Computed values

w-aluminum nitride, C-Mg pair (C_N–Mg_Al), charge +1, spin 1/2, about C1 symmetry, nucleus: Al with 4 N at 1.87 to 1.99 Å, 3.0 Å from the atom with the most spin | PBEsol on HSE06 geometries (remark: this charge is never the stable one; the isotropic part lacks core polarization) | ²⁷Al Fermi contact coupling A_iso: 26.8 MHz | ²⁷Al anisotropic hyperfine constant b (A∥ = a + 2b): 2.93 MHz